Q: What does r2SCAN ΔSCF on r2SCAN+rVV10 geometries give for a surface Ir atom (bonded to 9 Ir, and to O of the adsorbate; 0.1 Å above the adsorbate-free surface's top heavy atom) beside intact adsorbed tBuOH on clean Ir(111) surface (adsorption density 0.98 nm⁻²) (remark: its lab check passed, but had no case like this)?
A: The binding energy of the Ir 4f7/2 photoemission line (zero at the Fermi level, calibrated using one measured line) is 60.61 eV, the Ir 4f7/2 relative binding energy (substrate line set to zero) is -0.20 eV, the Ir 4f7/2 BE shift from the substrate line (initial-state part only) is -0.21 eV and the Ir 4f7/2 XPS shift due to final-state effects, measured from the substrate's own peak is 0.01 eV.

Q: What does RPBE//rev-vdW-DF2 give for Nb(CH₃)₃Cl₂ adsorbed on the CH₃-precovered Si-terminated NbSi₂(10-12) surface (6.5 CH₃/nm²) (A = 1.53 nm²) (remark: the same calculation in rev-vdW-DF2 missed its lab check on clean surfaces; the surface itself rearranges; may include a further rebuilding of the surface)?
A: The E_ad (negative = bound) is 0.27 eV.

Task: estimate the HSE06 ΔSCF on r2SCAN+rVV10 geometries result for a surface N atom (bonded to 2 H and Si, and to Hf of the adsorbate; level with the adsorbate-free surface's top heavy atom) beside intact adsorbed HfCl4 on α-cristobalite SiO2(101) with 4.9 NH2 per nm² (coverage 0.61 per nm²) (remark: its lab check passed, but had no case like this; one of several forms of this termination; the surface is metastable, as it has a lower form).
Answer: E_B(N 1s) (adsorbate-free surface E_vac = 0, calibrated to one experimental line) 404.03 eV

Task: estimate the binary-encounter-Bethe (BEB) theory on G0W0 levels//ωB97X-D3(BJ) result for gaseous InMe(OH)2 (name: dihydroxo(methyl)indium) (remark: this method missed its lab check).
Answer: maximum total electron-impact ionization cross section 11.6 Å²

Q: What does r2SCAN ΔSCF on r2SCAN+rVV10 geometries give for a surface Zn atom (bonded to 3 S, and to O of the adsorbate; 0.3 Å below the adsorbate-free surface's top heavy atom) beside intact adsorbed acetic acid on bare zinc-blende ZnS(110) (coverage 0.82 per nm²) (remark: its lab check passed, but had no case like this; its calibration, in a metal, may not carry over)?
A: The E_B(Zn 2p3/2) (adsorbate-free surface E_vac = 0, calibrated to one experimental line) is 1027.12 eV.

Q: What does ωB97M-V/SMD//B3LYP-D4 give for the aqueous cleavage of the W-O bond of WO2(OH)-OWO2OH (a cluster model of WO3) by HF (1 further explicit water, etchant at 1 mol/L, a path on which the metal first binds the new group) (remark: this method missed its lab check; includes the metal's uptake of water; the metal may hold too few waters; forms with a further bridge, which can be much lower, were left out)?
A: The electronic energy of the reactant complex relative to the isolated reactants is -34.9 kJ mol⁻¹, the ΔE_elec of TS1 (W–F formation, H transfer) vs. separated reactants is -27.6 kJ mol⁻¹, the electronic energy, with respect to the isolated reactants, of the intermediate with the bond unbroken and a new group other than H2O bound to the metal centre is -100.6 kJ mol⁻¹ and the ΔE_elec of the product complex vs. separated reactants is -58.0 kJ mol⁻¹.

Task: estimate the r2SCAN result for Ca on Ga's site next to interstitial Ga in β-Ga2O3 (C2/m) (charge 0, on the Ga site with 6 O at 1.94 to 2.07 Å) (remark: such values missed their lab check).
Answer: initial-state chemical shift of the oxygen 1s binding energy for one atom 3.2 Å from the centre of the defect, referenced to the perfect lattice -0.37 eV, initial-state chemical shift of the oxygen 1s binding energy for one atom 3.4 Å from the centre of the defect, referenced to the perfect lattice -0.85 eV, initial-state chemical shift of the oxygen 1s binding energy for one atom 3.9 Å from the centre of the defect, referenced to the perfect lattice -0.58 eV and initial-state chemical shift of the oxygen 1s binding energy for one atom 6.3 Å from the centre of the defect, referenced to the perfect lattice 0.50 eV

Task: estimate the r2SCAN+rVV10 result for a top Cu atom (originally bonded to 3 O) carrying 2 Cl and 2 PMe3 (the surface has 2 H on its O atoms) on CuO(111) at zero adsorbate coverage (cell area 1.39 nm²) (remark: a state is an ion pair, not a neutral adsorbed molecule; a state may be metastable; an electron also moves, which the equation doesn't show; r2SCAN+rVV10 distorts this crystal's cell).
Answer: Bader charge of the Cu atom 0.45 e, total Bader charge of the ligands -0.85 e, Δz of the Cu atom (positive outward) 3.28 Å and remaining back-bond count of the Cu atom to the surface 0

Q: What does transition-state theory on rev-vdW-DF2 with r2SCAN+rVV10's prefactor give for an isolated Ru atom adsorbed on 1L-WS₂ at +3% biaxial strain (remark: the same calculation in r2SCAN+rVV10 missed its lab check on barriers)?
A: The hopping rate per path in the easiest direction at 25 °C is 0.00013 s⁻¹, the hopping rate per path in the easiest direction at 100 °C is 0.29 s⁻¹, the hopping rate per path in the easiest direction at 250 °C is 1900 s⁻¹ and the hopping rate per path in the easiest direction at 400 °C is 250000 s⁻¹.

Task: estimate the ωB97X-D3(BJ) result for the gas-phase adduct of RhCl₂I with HI preceding protonolysis to RhClI₂ and HCl (S = 1).
Answer: S − S(separated reactants) at 298 K and 1 bar -136.3 J/(mol K), sum of Hirshfeld charges on the atoms of the first reactant -0.27 e and sum of atomic spin populations over the first reactant 1.98

Q: What does ωB97M-V/SMD//B3LYP-D4 give for aqueous Al-N scission with OH⁻ as the etching species (Al(OH)₂(H₂O)-NH₂ cluster for AlN) (3 extra explicit H2O, [etchant] = 1 M, hydrolysis pathway) (remark: this method missed its lab check; includes the metal's uptake of water; the metal may hold too few waters)?
A: The electronic energy of the reactant complex relative to the isolated reactants is -101.3 kJ mol⁻¹, the electronic energy of the Al–N bond-breaking TS with respect to the isolated reactants is -84.5 kJ mol⁻¹ and the ΔE_elec of the product complex vs. separated reactants is -100.2 kJ mol⁻¹.

Q: What does r2SCAN give for wurtzite-structure GaN containing 4.17 at.% lithium and 4.17 at.% phosphorus relative to total cations (stress-free, single Ga₄₄Li₂P₂N₄₈ special quasirandom structure, collective polarization reversal through the hexagonal-BN-like intermediate) (remark: not checked against measurements)?
A: The barrier height for polarization switching is 461.6 meV per formula unit, the total energy change on polarization reversal with the dopant configuration frozen is 2.4 meV per formula unit and the P_sp (half the switching charge along c) is 134.8 μC/cm².

Q: What does RPBE//rev-vdW-DF2 give for the reaction Mo(NH)I* → MoI* + NH* on Mo/N-terminated β-Mo2N(001) (remark: the program warned about an electronic state; a lower path, on which other bonds change too, may exist)?
A: The transition-state energy relative to the adsorbed reactant is 1.54 eV.

Task: estimate the r2SCAN+rVV10//rev-vdW-DF2 result for the reaction RuCp(CO)2* → Ru(CO)2* + (Cp)* on Ru(10-11) (remark: the same calculation in rev-vdW-DF2 missed its lab check; a much lower path may exist; DFT didn't follow the whole path).
Answer: transition-state energy relative to the adsorbed reactant 1.60 eV

Task: estimate the r2SCAN on HSE06 geometries result for Se at the O position in monoclinic hafnium dioxide (P2₁/c, no. 14) (charge +3, spin 1/2, on the O site with 3 Hf at a mean 2.08 Å, about C1 symmetry, nucleus: Hf with 6 O at 2.00 to 2.30 Å and 1 Se at 2.55 Å, 2.55 Å from the atom with the most spin) (remark: this charge is never the stable one; the isotropic part lacks core polarization).
Answer: isotropic component of the ¹⁷⁷Hf hyperfine tensor -9.47 MHz and ¹⁷⁷Hf dipolar HFC A_dip (A∥ = A_iso + 2A_dip) 0.69 MHz

Task: estimate the HSE06 result for a Si-on-Hf antisite defect neighboring a Si-on-Hf antisite defect in hafnon (hafnium(IV) silicate) (charge +1, spin 1/2, about C1 symmetry, nucleus: Si with 4 O at 1.60 to 1.71 Å, part of the defect, 7.07 Å from the atom with the most spin).
Answer: spin density integrated over the atom's Voronoi cell 0.000 electrons

Q: What does RPBE give for a single Hf adatom at a B step (with a triangular microfacet) of Ag(111) (remark: the same calculation in r2SCAN+rVV10 missed its lab check on barriers; the adatom is metastable, as it's lower once it enters or rearranges the surface)?
A: The energy barrier for adatom hops across the upper terrace is 0.038 eV, the E_a for hopping along the step foot is 0.119 eV, the step-descent barrier by hopping, from the upper step edge is 0.733 eV, the Ehrlich–Schwoebel barrier for hopping (step-descent saddle energy minus terrace saddle energy) is 0.695 eV, the E_a for step descent by exchange (initial state at the upper step edge) is 0.041 eV and the saddle-point energy for step descent by exchange relative to the terrace-diffusion saddle point is 0.003 eV.

Task: estimate the r2SCAN on r2SCAN+rVV10 geometries result for the adsorbed product of the step MoO2Cl2 → MoO2Cl* + Cl* on W(110), with half a layer of O in threefold hollows (2×1) (coverage 0.88 per nm²) (remark: the product may have lower forms).
Answer: electron work function (EWF) with adsorbate 5.56 eV

Q: What does LAK on r2SCAN geometries give for an In atom (bonded to 6 O; 3.80 Å from the defect) at interstitial H (charge -1; as a hydroxyl; nearest metals In at 2.1 Å, In at 2.4 Å, In at 2.4 Å, In at 2.7 Å and In at 2.8 Å) in a-In-Ga-O (cation ratio In:Ga = 2:1) (remark: such values missed their lab check, which had only other elements; a learned potential made the glass; the structure isn't a minimum in HSE06; it may ionize in a larger cell; metals trap two of the electrons, and in HSE06 such forms are almost never as stable as charge +1)?
A: The ¹¹⁵In NQCC (C_Q) is 349 MHz.

Task: estimate the harmonic transition-state theory on rev-vdW-DF2 result for the reaction SiH3N(C(CH3)(NCH3))(CH3)* → Me-amd* + SiH3* on Co(0001) (Me-amd: N,N'-dimethylacetamidinate) (remark: this method missed its lab check on barriers; it probably has a faster way to split; only an estimate, as no saddle converged; a reactant or product has no intact minimum).
Answer: log₁₀(k_−1/s⁻¹), reverse step, per site with θ = 1 for each reacting adsorbate, T = 300 °C -7.8

Task: estimate the r2SCAN result for substitutional Au on the Nb site in amorphous NbN (mean across local environments, one per site) (remark: not checked against measurements; a learned potential made the glass; only 1 site gave a value; sites were chosen for an easy hop of the host's atom).
Answer: hopping barrier to a neighbouring vacant Nb site 0.23 eV

Task: estimate the r2SCAN on r2SCAN+rVV10 geometries result for the adsorbed product of the step MoO2Cl* → MoO2* + Cl* (earlier: MoO2Cl2 dissociates at its bond to Cl) on adsorbate-free Ge(100) with buckled Ge-Ge dimers in a p(2×2) arrangement (adsorption density 0.78 nm⁻²) (remark: the product may have lower forms).
Answer: ΔE_vac (adsorbate-covered minus adsorbate-free surface) 0.61 eV

Task: estimate the r2SCAN+rVV10 result for a 3-atom Bi cluster on clean TiSi₂(001) in the C54 structure (energetically lowest form found, including reactive binding to the surface) (remark: this method missed its lab check; it reacts with the surface, and a lower structure may well be missing; the thin slab distorts; the surface is metastable, as it has a lower form).
Answer: average adatom–adatom binding energy per atom of the cluster, isolated-adatom reference (positive = attractive) -0.31 eV and E_b = (E_slab + n E_atom − E_cluster/slab)/n 3.35 eV

Task: estimate the HSE06 ΔSCF on r2SCAN+rVV10 geometries result for a C atom (in C4H9O; bonded to 3 H and C; one of 3 alike) of reacted tBuOH (split into C4H9O (on Zr) and H (on O)) on bare, unpassivated (-111) surface of the monoclinic polymorph of ZrO₂ (adsorption density 0.75 nm⁻²) (remark: its lab check passed, but had no case like this; other products may be lower).
Answer: E_B(C 1s) (adsorbate-free surface E_vac = 0, calibrated to one experimental line) 289.64 eV